Simulation summary

Compound  Case  Method  Remark  Result
orthorhombic Hf0.5Zr0.5O2(100) on amorphous SiO2  O vacancy (charge +2; 3.0 Å into the orthorhombic Hf0.5Zr0.5O2 from the interface; nearest its centre are O at 2.2 Å, O at 2.2 Å and Hf at 2.3 Å) in a stack  PBEsol on HSE06 geometries  atoms' shifts narrowly missed their lab check; one small model of the interface; the alloy is an ordered stand-in  initial-state O 1s binding-energy shift caused by the defect (one atom 2.2 Å from the defect's centre, the lower in value of 2 sorts there) 0.33 eV; initial-state O 1s binding-energy shift caused by the defect (one atom 2.2 Å from the defect's centre, the higher in value of 2 sorts there) 0.75 eV; initial-state Hf 4f binding-energy shift caused by the defect (one atom 2.3 Å from the defect's centre) 0.31 eV; initial-state Zr 3d binding-energy shift caused by the defect (one atom 2.4 Å from the defect's centre) 0.38 eV; initial-state O 1s binding-energy shift caused by the defect (one atom 2.4 Å from the defect's centre, the lower in value of 2 sorts there) 0.27 eV; initial-state O 1s binding-energy shift caused by the defect (one atom 2.4 Å from the defect's centre, the higher in value of 2 sorts there) 0.42 eV
m-HfO2(001) on a-SiO2  O vacancy (charge +2; 0.7 Å into the monoclinic HfO2 from the interface; nearest its centre are O at 2.1 Å, Hf at 2.1 Å and Hf at 2.2 Å) in a stack  PBEsol on HSE06 geometries  atoms' shifts narrowly missed their lab check; one small model of the interface  initial-state O 1s binding-energy shift caused by the defect (one atom 3.1 Å from the defect's centre) 0.53 eV; initial-state O 1s binding-energy shift caused by the defect (one atom 3.4 Å from the defect's centre, the lower in value of 2 sorts there) 0.56 eV; initial-state O 1s binding-energy shift caused by the defect (one atom 3.4 Å from the defect's centre, the higher in value of 2 sorts there) 0.62 eV; initial-state Hf 4f binding-energy shift caused by the defect (one atom 3.6 Å from the defect's centre) 0.63 eV; initial-state O 1s binding-energy shift caused by the defect (one atom 3.7 Å from the defect's centre) 0.65 eV
Al2O3 on InGaZnO4 (both amorphous)  O vacancy with 2 N in place of 2 O beside it (charge +2; 0.8 Å into the amorphous InGaZnO4 from the interface; nearest its centre are N at 1.4 Å, In at 1.6 Å and O at 1.8 Å) in a stack  PBEsol on HSE06 geometries  atoms' shifts narrowly missed their lab check; one small model of the interface; includes a wider rearrangement of the stack  initial-state O 1s binding-energy shift caused by the defect (one atom 3.1 Å from the defect's centre) 0.54 eV; initial-state Al 2p binding-energy shift caused by the defect (one atom 3.1 Å from the defect's centre) 0.05 eV; initial-state O 1s binding-energy shift caused by the defect (one atom 3.3 Å from the defect's centre, the lower in value of 2 sorts there) 0.26 eV; initial-state O 1s binding-energy shift caused by the defect (one atom 3.3 Å from the defect's centre, the higher in value of 2 sorts there) 0.67 eV; initial-state O 1s binding-energy shift caused by the defect (one atom 3.4 Å from the defect's centre) 0.31 eV; initial-state O 1s binding-energy shift caused by the defect (one atom 3.6 Å from the defect's centre) 0.36 eV
Al2O3 on In3GaZn2O8 (both amorphous)  Al on In's site with added H (charge +1; 6.9 Å into the amorphous In3GaZn2O8 from the interface; nearest its centre are O at 1.0 Å, Al at 1.4 Å and H at 1.4 Å) in a stack  PBEsol on HSE06 geometries  atoms' shifts narrowly missed their lab check; one small model of the interface  initial-state O 1s binding-energy shift caused by the defect (one atom 1.0 Å from the defect's centre) 1.06 eV; initial-state O 1s binding-energy shift caused by the defect (one atom 2.0 Å from the defect's centre) 0.12 eV; initial-state O 1s binding-energy shift caused by the defect (one atom 2.4 Å from the defect's centre, the lower in value of 2 sorts there) -0.02 eV; initial-state O 1s binding-energy shift caused by the defect (one atom 2.4 Å from the defect's centre, the higher in value of 2 sorts there) 0.20 eV; initial-state O 1s binding-energy shift caused by the defect (one atom 2.5 Å from the defect's centre) -0.09 eV; initial-state In 3d binding-energy shift caused by the defect (one atom 2.7 Å from the defect's centre) 0.46 eV
SiO2-covered Si(001)  Si dangling bond (backed by three O) with added S (charge -1; 2.9 Å into the amorphous SiO2 from the interface; nearest its centre are S at 1.0 Å, Si at 1.0 Å and O at 2.3 Å) in a stack  PBEsol on HSE06 geometries  atoms' shifts narrowly missed their lab check; one small model of the interface  initial-state O 1s binding-energy shift caused by the defect (one atom 3.6 Å from the defect's centre, the highest in value of 3 sorts there) -0.42 eV; initial-state Si 2p binding-energy shift caused by the defect (one atom 3.6 Å from the defect's centre) -0.63 eV; initial-state Si 2p binding-energy shift caused by the defect (mean over 2 atoms 3.8 Å from the defect's centre) -0.79 eV; initial-state O 1s binding-energy shift caused by the defect (mean over 2 atoms 3.8 Å from the defect's centre) -0.53 eV; initial-state O 1s binding-energy shift caused by the defect (mean over 2 atoms 4.5 Å from the defect's centre, the lower in value of 2 sorts there) -0.61 eV; initial-state O 1s binding-energy shift caused by the defect (one atom 4.5 Å from the defect's centre, the higher in value of 2 sorts there) -0.50 eV
Al2O3 on InGa3Zn2O8 (both amorphous)  interstitial O (charge 0; 2.9 Å into the amorphous Al2O3 from the interface; nearest its centre are O at 0.0 Å, O at 1.5 Å and Al at 2.1 Å) in a stack  PBEsol on HSE06 geometries  atoms' shifts narrowly missed their lab check; one small model of the interface; includes a wider rearrangement of the stack  initial-state O 1s binding-energy shift caused by the defect (mean over 2 atoms 2.6 Å from the defect's centre) -0.41 eV; initial-state O 1s binding-energy shift caused by the defect (one atom 2.9 Å from the defect's centre, the lower in value of 2 sorts there) -0.24 eV; initial-state O 1s binding-energy shift caused by the defect (one atom 2.9 Å from the defect's centre, the higher in value of 2 sorts there) -0.08 eV; initial-state Al 2p binding-energy shift caused by the defect (one atom 2.9 Å from the defect's centre, the lower in value of 2 sorts there) -0.17 eV; initial-state Al 2p binding-energy shift caused by the defect (one atom 2.9 Å from the defect's centre, the higher in value of 2 sorts there) 0.16 eV; initial-state In 3d binding-energy shift caused by the defect (one atom 3.3 Å from the defect's centre) -0.13 eV
HfO2/SiO2 on Si0.75Ge0.25(001) strained to Si  interstitial H (charge 0; spin moment 1 μB; 1.4 Å into the amorphous SiO2 from the Si0.75Ge0.25/SiO2 interface at the channel's upper face; nearest its centre are H at 0.0 Å, Si at 1.5 Å and O at 2.5 Å) in a stack  PBEsol on HSE06 geometries  atoms' shifts narrowly missed their lab check; one small model of the interface; the alloy is an ordered stand-in  initial-state O 1s binding-energy shift caused by the defect (one atom 3.6 Å from the defect's centre) 0.02 eV; initial-state Si 2p binding-energy shift caused by the defect (one atom 3.7 Å from the defect's centre) -0.04 eV; initial-state O 1s binding-energy shift caused by the defect (mean over 2 atoms 3.8 Å from the defect's centre) 0.01 eV; initial-state Si 2p binding-energy shift caused by the defect (one atom 3.8 Å from the defect's centre) -0.01 eV; initial-state O 1s binding-energy shift caused by the defect (one atom 4.0 Å from the defect's centre) -0.02 eV; initial-state Si 2p binding-energy shift caused by the defect (one atom 4.2 Å from the defect's centre) 0.02 eV
HfO2 on InGaZnO4 (both amorphous)  O vacancy with added 2 H (charge +4; 5.3 Å into the amorphous HfO2 from the interface; nearest its centre are O at 2.0 Å, Hf at 2.2 Å and H at 2.3 Å) in a stack  PBEsol on HSE06 geometries  atoms' shifts narrowly missed their lab check; one small model of the interface; includes a wider rearrangement of the stack; the passivant doesn't stay bonded at the defect  initial-state O 1s binding-energy shift caused by the defect (one atom 3.8 Å from the defect's centre) 0.77 eV; initial-state Hf 4f binding-energy shift caused by the defect (one atom 4.0 Å from the defect's centre) 0.32 eV; initial-state O 1s binding-energy shift caused by the defect (one atom 4.3 Å from the defect's centre) 0.52 eV; initial-state Hf 4f binding-energy shift caused by the defect (one atom 4.6 Å from the defect's centre) 0.46 eV; initial-state O 1s binding-energy shift caused by the defect (one atom 4.7 Å from the defect's centre) 0.65 eV; initial-state O 1s binding-energy shift caused by the defect (one atom 5.4 Å from the defect's centre) 0.83 eV
TiN(001)/a-HfO2/TiN(001) stack  Ti on Hf's site (2.1 Å into the amorphous HfO2 from the electrode's outer plane; nearest its centre are Ti at 0.0 Å, O at 1.9 Å and N at 2.0 Å) in a stack  PBEsol on r²SCAN geometries  atoms' shifts narrowly missed their lab check; one small model of the interface; the stack has a lower, rebuilt form  initial-state O 1s binding-energy shift caused by the defect (one atom 3.7 Å from the defect's centre) -0.02 eV
orthorhombic-phase Hf0.5Zr0.5O2 with TiN(111) top and bottom electrodes and 5.6 O atoms added per nm²  Cl on O's site (1.5 Å into the orthorhombic Hf0.5Zr0.5O2 from the electrode's outer plane that the polarization points towards; nearest its centre are Cl at 0.0 Å, Ti at 2.4 Å and Hf at 2.4 Å) in a stack  PBEsol on r²SCAN geometries  atoms' shifts narrowly missed their lab check; one small model of the interface; the oxide has a head-to-head domain wall  initial-state O 1s binding-energy shift caused by the defect (mean over 2 atoms 3.2 Å from the defect's centre) 0.05 eV; initial-state N 1s binding-energy shift caused by the defect (one atom 3.2 Å from the defect's centre) -0.04 eV; initial-state O 1s binding-energy shift caused by the defect (one atom 3.4 Å from the defect's centre) 0.07 eV
amorphous Al2O3 on monolayer MoS2  O dangling bond (backed by two Al) (charge -1; 1.1 Å into the amorphous Al2O3 from the interface; nearest its centre are O at 0.0 Å, Al at 1.7 Å and Al at 1.7 Å) in a stack  PBEsol on HSE06+D3(BJ) geometries  atoms' shifts narrowly missed their lab check; one small model of the interface; includes a wider rearrangement of the stack  initial-state O 1s binding-energy shift caused by the defect (one atom 3.0 Å from the defect's centre, the 3rd highest in value of 3 sorts there) -0.37 eV; initial-state O 1s binding-energy shift caused by the defect (one atom 3.0 Å from the defect's centre, the 2nd highest in value of 3 sorts there) -0.28 eV; initial-state O 1s binding-energy shift caused by the defect (one atom 3.0 Å from the defect's centre, the highest in value of 3 sorts there) 0.22 eV; initial-state O 1s binding-energy shift caused by the defect (one atom 3.1 Å from the defect's centre, the lower in value of 2 sorts there) -0.93 eV; initial-state O 1s binding-energy shift caused by the defect (one atom 3.1 Å from the defect's centre, the higher in value of 2 sorts there) -0.34 eV; initial-state S 2p binding-energy shift caused by the defect (one atom 3.1 Å from the defect's centre) -0.27 eV
Al2O3 on SiO2 (both amorphous)  O vacancy with added 2 F (charge 0; 1.8 Å into the amorphous Al2O3 from the interface; nearest its centre are F at 1.1 Å, F at 1.6 Å and Al at 2.0 Å) in a stack  PBEsol on HSE06 geometries  atoms' shifts narrowly missed their lab check; one small model of the interface; includes a wider rearrangement of the stack  initial-state O 1s binding-energy shift caused by the defect (one atom 3.7 Å from the defect's centre, the lower in value of 2 sorts there) 0.12 eV; initial-state O 1s binding-energy shift caused by the defect (one atom 3.7 Å from the defect's centre, the higher in value of 2 sorts there) 0.32 eV; initial-state O 1s binding-energy shift caused by the defect (one atom 3.9 Å from the defect's centre) -0.22 eV; initial-state Al 2p binding-energy shift caused by the defect (one atom 4.0 Å from the defect's centre) 0.14 eV; initial-state O 1s binding-energy shift caused by the defect (one atom 4.3 Å from the defect's centre) 0.10 eV; initial-state O 1s binding-energy shift caused by the defect (one atom 4.5 Å from the defect's centre) 0.23 eV